Calculated properties

Formula; Symmetry; System; Functional; Remark; Result
α-quartz SiO2; P3221; Al on Si's site next to C on Si's site, net spin 1 μB at charge 0 and 0 μB at charge -1; DD-r²SCAN; such values missed their lab check; "lattice relaxation energy in charge state 0, starting from the relaxed structure of charge state -1 2.22 eV; lattice relaxation energy in charge state -1, starting from the relaxed structure of charge state 0 2.67 eV"
MoI4/Si-terminated Mo3Si(110) with an Cl precoverage of 7.4 nm⁻²; -; 1.35 nm² cell; RPBE//rev-vdW-DF2; "the same calculation in rev-vdW-DF2 missed its lab check on clean surfaces; the layer rearranges into a higher form than its reference, and a lower one may exist; it may split as it lands; it binds differently on the clean surface"; change in adsorption energy relative to the clean surface (positive = weaker binding) 2.65 eV
BaF2 bulk phase; Fm-3m; etch reaction BaF2(s) + 2 HCl(g) → BaCl2(g) + 2 HF(g); HSE06-D3(BJ)//r²SCAN+rVV10; only r2SCAN+rVV10 has a lab check's verdict; overall reaction energy, normalized per atom removed 3.41 eV
gas-phase dissociative electron attachment e⁻ + ScH(NEtMe)2 → Sc(NEtMe)2 + H⁻; -; -; r²SCAN-D4//ωB97X-D3(BJ); not checked against measurements; minimum energy thermochemically required for the reaction at 0 K 2.39 eV
Ca-doped antipolar orthorhombic Pbca ZrO2 with 6.25% Ca on the cation sites and 3.12% charge-compensating O vacancies on the O sites; -; clamped to the polar phase's (111) plane at 0% biaxial strain, in its own lowest orientation, one quasi-random Zr30Ca2O62 cell; r²SCAN+rVV10; not checked against measurements; "shortest axis of the pseudocubic unit cell 5.049 Å; intermediate edge length of the pseudocubic cell 5.130 Å; long-axis lattice parameter of the pseudocubic cell 5.261 Å"
GaF3(01-12) at its fivefold site; -; ligand transfer F* + TiCl4 → Cl* + TiFCl3, which hands Cl to a top Ga atom (originally bonded to 5 F), 2.01 nm² cell; HSE06-D3(BJ)//r²SCAN+rVV10; "r2SCAN+rVV10 missed its lab check on barriers; a more strongly bound state lies off this path; no saddle was found; the ligand ends on another atom"; overall barrier including desorption (largest rise from any state to a later one) 0.99 eV
reactant complex of the gas-phase protolysis Hf(N(CH3)2)3Cp + CH3OH → Hf(N(CH3)2)3(CH3O) + CpH; -; singlet; ωB97X-D3(BJ); -; "length of the Hf–C bond that is cleaved in the reaction 2.50 Å; Mayer bond index of the Hf-C bond that the reaction cleaves 1.69; length of the H–O bond that is cleaved in the reaction 0.98 Å; Mayer bond index of the H-O bond that the reaction cleaves 0.91; d(Hf–O) for the bond formed by the reaction 3.40 Å; Hf–O Mayer BO (bond made in the reaction) 0.13"
(0001) face of hexagonal-phase La2O3 after hydroxylation, with OH at an areal density of 10.0 nm⁻²; -; "surface O atom (bonded to H and 2 La; 0.2 Å above the adsorbate-free surface's top heavy atom) beside reacted F2 (split into 2 × F (on La)), coverage 0.83 per nm²"; r²SCAN+rVV10; "one of several forms of this termination; the surface is metastable, as it has a lower form; other products may be lower"; "bond length d(O-H) 0.96 Å; min. O-La bond distance 2.43 Å; d_max(O–La) 2.46 Å"
gas-phase metathesis VOCl3 + SiH3N(CH3)2 → VO(N(CH3)2)Cl2 + SiH3Cl; -; -; r²SCAN-D4//ωB97X-D3(BJ); not checked against measurements; activation enthalpy at 298 K relative to the separated reactants on the singlet surface 18.3 kJ mol⁻¹
Ce-doped polar orthorhombic HfO2 (Pca2₁) with Ce on 12.5% of cation sites; -; (001) film at +2% biaxial strain, one quasi-random Hf28Ce4O64 cell, uniform polarization reversal with oxygen crossing the cation planes, through Pbcm; HSE06 on r²SCAN+rVV10 geometries; -; calculated E_g (at the transition state) 3.45 eV
O_i point defect near the interface of a-HfO2 on a-InGaZnO4; -; 4.5 Å into the amorphous InGaZnO4 from interface 2, bonded to 2 O at charge +2, bonded to 1 In + 2 Zn at charge -2; TASK; "one site in one model; one charge is only metastable; the glass itself may hold the carrier; not converged with the cell's size; the same calculation in HSE06 missed its lab check"; thermodynamic charge-state transition energy (+2/+1) measured from the valence band top of amorphous InGaZnO4 -0.25 eV
4H-SiC(0001) with 1 ML of H atop the surface Si atoms; -; "band of the rock of CH3 bonded to N (mixed with the antisymmetric deformation of CH3 bonded to N; the highest in wavenumber of 3 such; 3 modes per cell) at the reacting site after the step Si-H* + Hf(NMe2)4 → Si-Hf(NMe2)3* + HNMe2, 1.0 nm² cell"; DFT (PBEsol); "not checked against measurements; the product may have lower forms"; IR intensity per cell with the field normal to the surface 7.0 km/mol
amorphous In-Ga-Zn oxide (In:Ga:Zn = 1:2:1); -; Ga atom (bonded to 4 O at 1.83 to 2.00 Å), defect-free, quenched sample 6; r2SCAN meta-GGA; "such values missed their lab check; a learned potential made the glass"; "quadrupole interaction constant C_Q of the ⁷¹Ga nucleus 27.3 MHz; electric-field-gradient (EFG) asymmetry η 0.59"
clean InP(110); -; etch step COF2(g) → COF (on 1 P) + F (on 1 In) (COF2 breaking its C-F bond), 1.47 nm² cell; r²SCAN+rVV10; "not checked against measurements; the path starts from an adduct; the saddle covers only a later part of the step"; "ΔE‡ relative to the adsorbed state 0.04 eV; energy of the transition state relative to the isolated reactants -0.68 eV; overall barrier (largest rise from any state to a later one) 0.04 eV"
Sc-doped polar orthorhombic HfO2 (Pca2₁) with Sc on 12.5% of cation sites and charge-compensating vacancies on 3.12% of O sites; -; (001) film at 0% biaxial strain, one quasi-random Hf28Sc4O62 cell, uniform polarization reversal with the polar and spacer layers swapping roles; r²SCAN+rVV10; -; "anion switching displacement relative to the cations (mean) 0.494 Å; average dynamical charge per anion along the switching path -1.95 e"
thermal ALD of RuAl on Al/Ru-terminated RuAl(110) from Ru(acac)3, then AlH3(N(CH3)3); -; doses: 10 Pa for 2 s then 100 Pa for 10 s, with 5 s purges, acac: acetylacetonate; a mean-field microkinetic model on RPBE//rev-vdW-DF2 (worse than guessing on published processes); "this model missed its lab check; the precursor already loosens a ligand as it lands; the model has no sink for the precursor's carbon, so any that stays limits growth; the cycles deposit an excess of the co-reactant's metal, with solid C favoured; the co-reactant alone keeps depositing its own metal"; "net Al growth per cycle at 300 °C 1.2e+07 atoms/nm²; net Ru growth per cycle at 300 °C 0.00 atoms/nm²; net Al growth per cycle at 400 °C 1.1e+07 atoms/nm²; net Ru growth per cycle at 400 °C 0.00 atoms/nm²"
hydroxylated wurtzite ZnO(0001), with 5.6 bridging OH per nm²; -; "surface O atom (bonded to H and Zn, and to Si of the adsorbate; 0.6 Å above the adsorbate-free surface's top heavy atom) beside intact adsorbed trisilylamine, coverage 0.92 per nm²"; PBEsol ΔSCF on r²SCAN+rVV10 geometries; "its lab check passed, but had no case like this; the slab has an unscreened polarization field; the slab's own field lowers the top's lines by roughly 0.2 eV against the substrate's; at best metastable, as a reacted form is lower; a bond of the surface opens"; "BE(O 1s) relative to E_vac of the surface prior to adsorption (single-line experimental calibration) 535.48 eV; ΔBE(O 1s) vs. the substrate peak 1.95 eV"
GaN (gallium mononitride); -; complex of substitutional Mn on the Ga site and substitutional Mg on the Ga site (Mn_Ga–Mg_Ga), in its lowest form at each charge; HSE06 hybrid DFT; not checked against measurements; "defect relaxation volume in charge state +1 at E_F = E_VBM 1.4 Å³; trace of the relaxation volume tensor for q = +1, E_F at the CBM 7.5 Å³; gradient of formation energy against tensile biaxial strain, (001) plane, charge +1, p-type limit (E_F at VBM) -66 meV/%; dE_f/dε (uniaxial stress ∥ [100], tensile ε > 0, q = +1, E_F = E_VBM) -22 meV/%"
the reaction Ir(C2H4)2(acac)* → Ir(C2H4)(acac)* + C2H4* on Ir(211) precovered with 1.6 acac per nm²; -; 1.82 nm² cell, acac: acetylacetonate; RPBE//rev-vdW-DF2; "the layer has a lower arrangement that the search missed; the barrier may be too high, as the path starts above the reactants' lowest state; the layer rearranges into a higher form than its reference, and a lower one may exist; the search may have missed a lower arrangement of the layer; DFT didn't follow the whole path"; E_a,app (from the gas-phase reactant) 0.78 eV
oxidation of the Si-H bond of SiH3-H by H2O2 in aqueous NH3; -; 3 further explicit waters, etchant at 1 mol/L, its parts already together, an alternative to the lowest path found, one-step oxidation; r²SCAN-D4/SMD//B3LYP-D4; this method missed its lab check; overall free-energy barrier ΔG‡ (25 °C, largest climb from the reactants or any earlier minimum) 67.4 kJ mol⁻¹
H-covered (000-1) surface of InN; -; "reaction Ga(C2H5)3(g) + H* → Ga(C2H5)2* + C2H6(g) (exchange with a surface group; the molecule's C atom bonds to the surface group's H atom, and the rest of the molecule stays on the surface) at a surface N atom, H on three top atoms in four, 1.30 nm² cell"; r²SCAN+rVV10; -; "transition-state interatomic distance of the C–H bond made in the reaction 1.34 Å; R(Ga-C) in the transition-state geometry, bond broken 2.43 Å; R(N-H) in the transition-state geometry, bond broken 1.41 Å; lower bound on the imaginary vibrational wavenumber of the transition state 1290 cm-1"
m-zirconium(IV) oxide; -; complex of substitutional F on the O site and substitutional Al on the Zr site (F_O–Al_Zr), charge +1, spin 1/2, on the O site with 3 Zr at a mean 2.09 Å, about C1 symmetry, nucleus: O with 1 Al at 1.98 Å and 3 Zr at 2.15 to 2.34 Å, 2.68 Å from the atom with the most spin; DD-PBE0 on HSE06 geometries; a lower, rearranged state exists; "Fermi contact hyperfine coupling a_iso of ¹⁷O -2.14 MHz; anisotropic part b of the ¹⁷O hyperfine interaction (A∥ = a_iso + 2b) -4.29 MHz; e²qQ/h for ¹⁷O 1.17 MHz; spin density integrated over the atom's Voronoi cell 0.022 electrons"
hydrogen-free diamond(100) (2×1) symmetric-dimer surface; -; "surface C atom (bonded to 3 C, and to C of the adsorbate; 0.1 Å above the adsorbate-free surface's top heavy atom) beside reacted SiMe3Cl (split into C2H6ClSi (on C) and CH3 (on C)), coverage 0.99 per nm²"; r²SCAN+rVV10; other products may be lower; "smallest bond length d(C–C) 1.53 Å; longest C-C bond distance 1.66 Å; C–C bond distance to the adsorbed species 1.51 Å"
amorphous ternary oxide containing indium and zinc in a mole ratio of 1 to 3; -; "metal with a share of the trapped electrons at interstitial H (charge -1; with two electrons trapped on metals)"; HSE06 on r²SCAN geometries; "such values missed their lab check, which had only other elements; a learned potential made the glass; most sites may ionize in a larger cell; most sites include a lasting rearrangement of the glass; most sites are probably less stable than at charge +1"; average absolute ¹¹⁵In quadrupole coupling constant C_Q for the 3 sites where In is bonded to 5 O 150 MHz
initially bare α-MoO3(010) with 5.4 × 10¹⁴ O atoms/cm² each replaced by 2 Cl; -; 1.29 nm² cell; r²SCAN+rVV10; "a rebuilt layer, which a real surface needn't reach; the slab may be too thin"; N_broken (back bonds, per cell) 3
Ni2Al3; P-3m1, No. 164; Li diffusion by exchange with a vacancy, on Al's site, paired with a vacancy of Al; PBEsol on r²SCAN geometries; "the same calculation in r2SCAN missed its lab check; an upper bound"; activation energy for diffusion with a frozen-in vacancy concentration 0.63 eV
bilayer of α-In2Se3-type Ga2Te3 (fourfold side down) on α-In2Se3-type Ga2Te3 (fourfold side up) in AcBbA CbBaC stacking; -; sites lettered from the bottom, anions in capitals; r²SCAN+rVV10; "not checked against measurements; a layer's own planes slip at some shifts, so it may keep its form only by symmetry"; "energy relative to AcBbA BaAcB stacking -2.62 meV per unit cell; d_int (distance between the layers' facing atomic planes) 3.497 Å; rigid-layer shear mode frequency 11.2 cm-1; LB mode frequency (rigid-layer approximation) 17.8 cm-1"
single Ni adatom at an A step (with a square microfacet) of Re(0001); -; -; r²SCAN+rVV10; this method missed its lab check on barriers; "upper-terrace diffusion barrier (hopping) 0.365 eV; hop barrier for an adatom attached at the step's foot, moving along the step 0.967 eV; activation energy for hopping down over the step edge, starting at the upper edge 0.649 eV; ESB for a descending hop (descent transition state relative to terrace transition state) 0.323 eV; exchange barrier for interlayer transport down the step, measured from the upper-edge site 0.653 eV; E_ES (exchange), descent saddle relative to terrace saddle 0.326 eV"
ferroelectric lithium metatantalate; -; substitutional Au on the Ta site (Au_Ta), in the growth that favours it most, with chemical potentials relative to the elements of 0 eV for Au and -8.51 eV for Ta; r²SCAN with HSE06 band edges; not checked against measurements; "charge-state -3 formation energy (E_F at the VB maximum) 12.93 eV; charge-state -4 formation energy (E_F at the VB maximum) 16.54 eV; energy of defect formation with the Fermi level at the gap centre 3.79 eV"
single Al atom adsorbed on the Ti(0001) surface at a biaxial tensile strain of 3%; -; -; transition-state theory on RPBE with PBEsol's prefactor; "not checked against measurements; only a scale, as the barrier is under 3 kT"; "hopping rate per path in the easiest direction at 250 °C 3.8e+11 s⁻¹; hopping rate per path in the easiest direction at 400 °C 6.6e+11 s⁻¹"
monolayer phosphorene (free-standing) containing Pt_P; -; -; rev-vdW-DF2; "the same atoms are lower as another defect; such values missed their lab check"; "(0/-) acceptor level above the valence band 0.62 eV; (0/-) acceptor level below the conduction band 0.17 eV; ε(0/-1) − E_vac -4.54 eV"
antiparallel bilayer of CdI2-type PbCl2 in AbC CbA stacking; -; sites lettered from the bottom, anions in capitals; rev-vdW-DF2; not checked against measurements; "relative energy ΔE (reference: AbC AcB stacking) 89.75 meV per unit cell; d_int (distance between the layers' facing atomic planes) 3.654 Å"